First-principles data

Q: What does r2SCAN give for Lu$_2$Cr$_2$C$_3$ in C2/m?
A: The unit-cell parameter a is 10.44 Å, the cell length b is 3.270 Å, the lattice parameter c is 5.436 Å, the mass density is 9.147 g/cm^3, the mean nearest-neighbour distance is 2.047 Å and the conventional-cell β is 106.5 °.

Task: estimate the r2SCAN result for ZrNb$_3$CrN$_5$ in R3m.
Answer: unit-cell parameter a 3.115 Å, lattice parameter c 38.03 Å, mass density 7.669 g/cm^3 and mean nearest-neighbour distance 2.173 Å

Task: estimate the r2SCAN result for AgInSiSe4 in I-4.
Answer: unit-cell parameter a 5.807 Å, lattice parameter c 10.81 Å, mass density 5.163 g/cm^3 and mean nearest-neighbour distance 2.392 Å

Task: estimate the PBEsol result for CdMnOS in Pmmn (spins parallel).
Answer: unit-cell parameter a 3.869 Å, cell length b 3.869 Å, lattice parameter c 8.803 Å, mass density 5.430 g/cm^3 and mean nearest-neighbour distance 2.293 Å

Task: estimate the r²SCAN+D3(BJ) result for V3Te2Se4 in Cm (-1% uniaxial strain along [010]).
Answer: unit-cell parameter a 13.86 Å, cell length b 3.364 Å, lattice parameter c 8.795 Å, mass density 6.302 g/cm^3, mean nearest-neighbour distance 2.468 Å and smallest first-neighbour distance of tellurium 2.549 Å

Task: estimate the r2SCAN result for Sb2S2Te in I4/mmm.
Answer: unit-cell parameter a 4.504 Å, lattice parameter c 12.65 Å, mass density 5.630 g/cm^3 and mean nearest-neighbour distance 2.856 Å

Task: estimate the r2SCAN result for delta-Pd$_2$Al$_3$ (+1% uniaxial strain along [1-100]).
Answer: unit-cell parameter a 4.246 Å, lattice parameter c 5.150 Å, mass density 6.111 g/cm^3, mean nearest-neighbour distance 2.528 Å, smallest first-neighbour distance of aluminum 2.519 Å and first-shell Al bond distance (max.) 3.071 Å
As measured, unstrained Pd2Al3 (D5_13, P-3m1) has a = 4.219, c = 5.161 Å. As measured, unstrained Pd2Al3 (P-3m1) has a density of 6.132 g/cm³ (X-ray).

Q: What does r2SCAN give for Au$_2$SnBi in Pmmn?
A: The unit-cell parameter a is 4.465 Å, the cell length b is 5.594 Å, the lattice parameter c is 7.797 Å, the mass density is 12.31 g/cm^3 and the mean nearest-neighbour distance is 2.863 Å.